When Ta3SeI4Br3 (P3m1) is calculated with r2SCAN+rVV10, the ΔEf is -0.8 eV atom⁻¹.

We ran r2SCAN meta-GGA on HfRhCu (Cmcm) and found that its ρλ along the worst axis is 15.1 ×10⁻¹⁶ Ω m².

We ran r2SCAN meta-GGA on La8Rh3Pt2 (C2/m) and found that its per-atom electron population of the occupied La(5d) states is 2.0, its occupied La 5d band centre relative to EF is -1.99 eV, its per-atom electron population of the occupied La(4f) states is 0.2, its occupied La 4f band centre relative to EF is -2.38 eV, its per-atom electron population of the occupied Rh(4d) states is 8.3 and its occupied Rh 4d band centre relative to EF is -2.76 eV.

We ran r2SCAN+rVV10 on C3H5N7O2 (Cc) and found that its ΔEf is -0.1 eV atom⁻¹.